{"compound": "AsO2", "space_group": "Pc", "method": "r2SCAN+rVV10", "closest As–O contact distance [Å]": 1.64}